[PBEsol + Kubo-Greenwood] Ir (Fm-3m, No. 225), random substitution of iridium by argon, 2.9 defects per 100 lattice sites, static lattice, directionally averaged: residual resistivity = 15.7 μΩ cm, residual resistivity per defect concentration = 5.4 μΩ cm per % of sites
[PBEsol ΔSCF on r2SCAN+rVV10 geometries] fluorinated wurtzite ZnO(10-10), with 11.9 F per nm², C atom (bonded to 3 H and C) of intact adsorbed acetic acid, coverage 0.75 per nm² (remark: its lab check passed, but had no case like this; the surface is metastable, as it has a lower form): core-level C 1s binding energy (from the vacuum level of the adsorbate-free surface, calibrated to one measured line) = 291.34 eV
[HSE] HfZrO4 (Pc), Ga on Hf's site next to Si on Hf's site, polar orthorhombic phase, Hf and Zr in alternate (001) planes, charge 0, spin 1/2, about C1 symmetry, nucleus: O with 1 Si at 1.74 Å and 1 Zr at 2.39 Å, with the most spin (remark: a lower, rearranged state exists): isotropic ¹⁷O hyperfine coupling a = -49.0 MHz, axial ¹⁷O hyperfine coupling b (A∥ = a + 2b) = -112 MHz, quadrupole coupling eQVzz/h of ¹⁷O = -11.0 MHz, field-gradient asymmetry η = 0.86, net spin on the atom (in its Voronoi cell) = 0.713 electrons, net s spin on the atom (in its PAW sphere) = 0.011 electrons
[B3LYP-D4/C-PCM] TS-2 of aqueous HF attack cleaving the Si–Si bond in SiH2(SiH3)-SiH3, a silicon cluster model, 6 further explicit waters, etchant at 1 mol/L, associative path; at this point: Si-Si breaks and H transfer: Si-Si distance (bond to the leaving group) = 3.273 Å, magnitude of the imaginary frequency = 779 cm-1
[r2SCAN+rVV10 on r2SCAN geometries] amorphous Y2Si2O7 with one added Rh atom, q = 0 e, averaged over the simulation cells (remark: not checked against measurements; a learned potential made the glass; a lower path may be missing): barrier to migrate 10 Å from its lowest site = 1.56 eV
[RPBE//rev-vdW-DF2] H abstraction from CH3OH* by Me-amd* yielding CH3O* and HMe-amd* on the (0001) surface of cobalt, HMe-amd: N,N'-dimethylacetamidine, Me-amd: N,N'-dimethylacetamidinate (remark: not checked against measurements): reaction energy (each species adsorbed separately) = 0.02 eV
[r2SCAN+rVV10] (0001) slab in vacuum with 7 cation layers cleaved from bulk wurtzite GaN (space group P6_3mc), 2×2 cell, 3 OH⁻ on the positive face and 3 H⁺ on the negative face, 1 Y substituting Ga per 35 Å² cell, dopants in the outermost cation layer of the positive face (remark: not checked against measurements; sensitive to the arrangement of H): change on doping in the vacuum-level step (polarization's positive face minus polarization's negative face) = -0.01 eV
[harmonic transition-state theory on optB88-vdW//rev-vdW-DF2] the reaction SiH4* → SiH3* + H* on Rh(111) precovered with 11.9 F per nm², 1.01 nm² cell (remark: the same calculation in rev-vdW-DF2 missed its lab check on clean surfaces' barriers; it may split as it lands): log10 of the forward rate constant in s⁻¹ (200 °C) = 3.6, log10 of the forward rate constant in s⁻¹ (300 °C) = 5.0, log10 of the forward rate constant in s⁻¹ (400 °C) = 6.1
[PW6B95-D3(BJ)//ωB97X-D3(BJ)] the gas-phase silylation SiH2I2 + SiH2Cl2 → SiH2ISiHCl2 + HI (remark: not checked against measurements): activation enthalpy at 298 K (from separated reactants, singlet path) = 196.9 kJ/mol
[PBEsol on HSE06 geometries] beta-Ga2O3 (C2/m), Be on Ga's site next to Ge on Ga's site, charge +1, spin 1/2, on the Ga site with 4 O at a mean 1.84 Å and the Ga site with 4 O at a mean 1.84 Å, about C1 symmetry, nucleus: Ga with 6 O at 1.91 to 2.09 Å, 2.09 Å from the atom with the most spin: quadrupole coupling eQVzz/h of ⁶⁹Ga = -16.4 MHz, net spin on the atom (in its Voronoi cell) = -0.006 electrons
[LAK on r2SCAN geometries] amorphous Ga-Zn oxide (Ga:Zn = 2:1), O atom (bonded to 3 Ga and 1 Zn; 3.63 Å from the defect) at interstitial H (charge +1; as a hydroxyl; nearest metals Ga at 2.4 Å, Zn at 2.5 Å, Ga at 2.5 Å, Ga at 2.6 Å and Zn at 3.3 Å) (remark: such values missed their lab check; a learned potential made the glass): quadrupole coupling C_Q of ¹⁷O = -2.49 MHz
[rev-vdW-DF2] heterobilayer with GaS on top of polar CuGaP2Se6, √3×√3/1×1 supercell, twist angle 30°, polar layer strained to match, its polarization pointing away from GaS, which is on its Cu-free side (remark: not checked against measurements): valence band maximum relative to the vacuum above = -5.674 eV, conduction band minimum relative to the vacuum above = -4.822 eV
[HSE06 on r2SCAN geometries] amorphous InGaZnO_x (In/Ga/Zn molar ratio 1/3/2), O atom (bonded to 2 In and 2 Zn; 2.68 Å from the defect) at interstitial H (charge +1; as a hydroxyl; nearest metals Zn at 2.5 Å, Zn at 2.5 Å, In at 2.6 Å, In at 2.7 Å and In at 2.8 Å) (remark: such values missed their lab check; a learned potential made the glass): quadrupole coupling C_Q of ¹⁷O = -1.37 MHz
[DD-PBE0 on HSE06 geometries] beta-Si3N4 (P63/m), C on Si's site next to Mg on Si's site, charge -1, spin 1/2, about C1 symmetry, nucleus: C with 3 N at 1.31 to 1.42 Å, part of the defect, 2.65 Å from the atom with the most spin: isotropic ¹³C hyperfine coupling a = 0.09 MHz, axial ¹³C hyperfine coupling b (A∥ = a + 2b) = 0.65 MHz, net spin on the atom (in its Voronoi cell) = -0.001 electrons
[r2SCAN ΔSCF on r2SCAN+rVV10 geometries] hydroxylated (001) surface of anatase TiO2 with 4.7 terminal OH groups per nm², O atom (in C2H7O3Ti; bonded to C and Ti) of the adsorbed product of the step O-Ti(OMe)3* + H2O → O-Ti(OH)(OMe)2* + MeOH (earlier: Ti(OMe)4 monomer binds at O-H and loses OMe as MeOH), θ = 0.78 nm⁻² (remark: its lab check passed, but had no case like this; the real surface's full reconstruction is left out; the product may have lower forms): core-level O 1s binding energy (from the vacuum level of the adsorbate-free surface, calibrated to one measured line) = 536.80 eV, core-level O 1s binding-energy shift (relative to the substrate's own line) = 1.15 eV, initial-state part of the O 1s shift (relative to the substrate's own line) = -0.01 eV, final-state (screening) part of the O 1s shift (relative to the substrate's own line) = 1.16 eV
[PBEsol on r2SCAN geometries] NbC (Fm-3m), Ni on C's site (remark: not checked against measurements; the ideal crystal is unstable in this method): solution energy (against bulk Ni and diamond) = 1.77 eV